amorphous As2Se3, reaction Se-Se + HF → Se-F + H-Se of one molecule with one Se-Se bond, at one 2.33 Å bond picked as typical, with the attacked Se bonded to 1 Se and 1 As, and the leaving Se to 1 Se and 1 As at an angle of 103° to the bond, at the transition state by r²SCAN+rVV10 (remark: a learned potential made the glass; the highest of 2 saddles) => Bader charge on the attacked Se atom 0.07 e, net atomic charge of the leaving Se from Bader analysis -0.08 e, Bader charge of the fluorine from the molecule -0.69 e, net atomic charge of the transferred H from Bader analysis -0.01 e